Simulation summary

Q: What does r²SCAN give for the (100) surface plane of spinel Rh$_{2}$MgO$_{4}$ (outermost layer half a plane of Mg, subsurface 2 O)?
A: The outward relaxation of surface Mg atoms relative to the slab center is -1.29 Å.

Task: estimate the r²SCAN result for the (01$\bar{1}$2) surface plane of tistarite (Ti$_{2}$O$_{3}$) (outermost layer O, subsurface Ti).
Answer: outward relaxation of surface O atoms relative to the slab center -0.03 Å

Task: estimate the r2SCAN+rVV10 result for the (100) surface plane of Sr$_{2}$SeS (P4/mmm, No. 123) (outermost layer half a plane of SrSe, subsurface SrS).
Answer: outward relaxation of surface Se atoms relative to the slab center 0.04 Å and outward relaxation of surface Sr atoms relative to the slab center -0.29 Å

Task: estimate the r²SCAN result for the (100) surface plane of calcium platinum silicide (CaPtSi) (P2$_{1}$/c, No. 14) (outermost layer Ca, subsurface Si).
Answer: outward relaxation of surface Ca atoms relative to the slab center 0.00 Å

Q: What does r²SCAN give for the (001) surface plane of Na$_{2}$H$_{4}$Te$_{2}$O$_{7}$ (P$\bar{1}$, No. 2) (outermost layer NaO, subsurface O)?
A: The outward relaxation of surface O atoms relative to the slab center is -0.34 Å and the outward relaxation of surface Na atoms relative to the slab center is -0.44 Å.

Task: estimate the r²SCAN result for the (101) surface plane of Y-Co-Cu compound Y$_{2}$Co$_{2}$Cu (Immm, No. 71) (outermost layer half a plane of Cu, subsurface Y).
Answer: outward relaxation of surface Cu atoms relative to the slab center -0.26 Å

Q: What does r²SCAN give for the (0001) surface plane of Sc-Fe-Sn compound ScFe$_{6}$Sn$_{6}$ (P6/mmm, No. 191) (outermost layer half a plane of Sn, subsurface Sn)?
A: The outward relaxation of surface Sn atoms relative to the slab center is 0.10 Å.

Q: What does r²SCAN give for the (114) surface of Ta6MoPt (I4/mmm) (ending in Ta6MoPt over Ta6MoPt)?
A: The outward relaxation of surface Mo atoms relative to the slab center is -0.15 Å and the outward relaxation of surface Pt atoms relative to the slab center is -0.18 Å.

Task: estimate the r2SCAN+rVV10 result for the (001) surface plane of K-Zn-Bi compound K$_{6}$ZnBi$_{5}$ (Pmmn, No. 59) (outermost layer K, subsurface 2 Bi and 2 K).
Answer: outward relaxation of surface K atoms relative to the slab center -0.37 Å

Q: What does r²SCAN give for the (100) surface plane of Ho-Ni-Sn compound Ho$_{6}$Ni$_{2}$Sn (Immm, No. 71) (outermost layer Ho, subsurface Ho and Ho$_{2}$Ni$_{2}$Sn)?
A: The outward relaxation of surface Ho atoms relative to the slab center is -0.34 Å.

Task: estimate the r2SCAN+rVV10 result for the (100) surface plane of Ge$_{2}$TeSe (Pmc2$_{1}$, No. 26) (outermost layer half a plane of GeTe, subsurface GeSe).
Answer: outward relaxation of surface Ge atoms relative to the slab center -0.59 Å and outward relaxation of surface Te atoms relative to the slab center 0.22 Å

Task: estimate the r²SCAN result for the (010) surface plane of AlCuTeSe (Cc, No. 9) (outermost layer Cu, subsurface AlTeSe).
Answer: outward relaxation of surface Cu atoms relative to the slab center -0.66 Å

Q: What does r2SCAN+rVV10 give for the (10$\bar{1}$) surface plane of SnSbSe$_{3}$ (P2$_{1}$/m, No. 11) (outermost layer Se, subsurface Sb, Se, Se, Sn and Se)?
A: The outward relaxation of surface Se atoms relative to the slab center is -0.01 Å.

Task: estimate the r2SCAN+rVV10 result for the (20$\bar{1}$) surface plane of CaSb$_{2}$F$_{8}$ (C2/m, No. 12) (outermost layer F, subsurface F).
Answer: outward relaxation of surface F atoms relative to the slab center -1.54 Å

Task: estimate the r²SCAN result for the (110) surface plane of Co-Pt compound CoPt$_{7}$ (Fm$\bar{3}$m, No. 225) (outermost layer half a plane of Pt, subsurface CoPt$_{3}$).
Answer: outward relaxation of surface Pt atoms relative to the slab center -0.22 Å

Task: estimate the r2SCAN+rVV10 result for the (100) surface plane of SnAg$_{3}$Se$_{2}$S$_{2}$ (C2, No. 5) (outermost layer half a plane of Ag, subsurface Se).
Answer: outward relaxation of surface Ag atoms relative to the slab center -1.36 Å

Task: estimate the r²SCAN result for the (010) surface of Ca5As4P4 (C2/m) (ending in Ca over CaAs2).
Answer: outward relaxation of surface Ca atoms relative to the slab center -0.20 Å

Q: What does r2SCAN+U give for the (010) surface of Fe7(PO4)6 (P-1) (ending in O (out of FeO3) over FeO2 (out of FeO3) and P)?
A: The outward relaxation of surface O atoms relative to the slab center is -0.14 Å.

Task: estimate the r²SCAN result for the (211) surface plane of B2 PbS (outermost layer PbS, subsurface PbS).
Answer: outward relaxation of surface S atoms relative to the slab center -0.06 Å and outward relaxation of surface Pb atoms relative to the slab center -0.27 Å

Q: What does r²SCAN give for the Chevrel phase TmMo₆Se₈ (01-12) surface (terminated by Se over Se and Mo)?
A: The outward relaxation of surface Se atoms relative to the slab center is 0.15 Å.

Q: What does r2SCAN+U give for the (11-1) surface of CeNbO4 (C2/c) (ending in O over Nb)?
A: The outward relaxation of surface O atoms relative to the slab center is 0.55 Å.

Task: estimate the r²SCAN result for the (001) surface of Mo2N (I41/amd) (ending in Mo over N).
Answer: outward relaxation of surface Mo atoms relative to the slab center -0.12 Å

Task: estimate the r²SCAN result for the (103) surface plane of Y$_{3}$SiS$_{2}$ (Immm, No. 71) (outermost layer Y$_{3}$SiS$_{2}$, subsurface Y$_{3}$SiS$_{2}$).
Answer: outward relaxation of surface Y atoms relative to the slab center -0.14 Å, outward relaxation of surface S atoms relative to the slab center 0.01 Å and outward relaxation of surface Si atoms relative to the slab center 0.17 Å

Q: What does r²SCAN give for the (0001) surface plane of hafnium titanium nitride (HfTiN$_{2}$) (R$\bar{3}$m, No. 166) (outermost layer half a plane of Ti, subsurface N)?
A: The outward relaxation of surface Ti atoms relative to the slab center is -0.28 Å.

Task: estimate the r²SCAN result for the (001) surface plane of copper niobium oxide (Cu$_{3}$Nb$_{2}$O$_{8}$) (P$\bar{1}$, No. 2) (outermost layer half a plane of Cu, subsurface O).
Answer: outward relaxation of surface Cu atoms relative to the slab center -1.05 Å

Q: What does r2SCAN+rVV10 give for the (101) surface plane of Ba$_{2}$TeF$_{2}$ (I4/mmm, No. 139) (outermost layer half a plane of Te, subsurface F)?
A: The outward relaxation of surface Te atoms relative to the slab center is -0.27 Å.

Q: What does r²SCAN give for the (102) surface plane of tetragonal FeLaAsO (outermost layer FeO, subsurface As)?
A: The outward relaxation of surface O atoms relative to the slab center is -0.03 Å.

Task: estimate the r2SCAN+rVV10 result for the (10-14) surface of Bi2AsTe (R-3m) (ending in Bi over AsTe).
Answer: outward relaxation of surface Bi atoms relative to the slab center -0.29 Å

Q: What does r²SCAN give for the (10$\bar{1}$2) surface plane of La-Pd-In-Ga compound La$_{2}$Pd$_{4}$InGa (P$\bar{3}$m1, No. 164) (outermost layer Pd, subsurface LaPd)?
A: The outward relaxation of surface Pd atoms relative to the slab center is -0.39 Å.

Q: What does r²SCAN give for the (110) surface plane of half-Heusler NiYSb (outermost layer NiYSb, subsurface NiYSb)?
A: The outward relaxation of surface Y atoms relative to the slab center is -0.03 Å, the outward relaxation of surface Sb atoms relative to the slab center is 0.08 Å and the outward relaxation of surface Ni atoms relative to the slab center is -0.22 Å.

Q: What does r²SCAN give for the (210) surface of VRhAs (Pnma) (ending in As over V)?
A: The outward relaxation of surface As atoms relative to the slab center is 0.05 Å.

Task: estimate the r²SCAN result for the (011) surface plane of yttrium ruthenium oxide (Y$_{3}$RuO$_{7}$) (C222$_{1}$, No. 20) (outermost layer O, subsurface 2 O).
Answer: outward relaxation of surface O atoms relative to the slab center -0.03 Å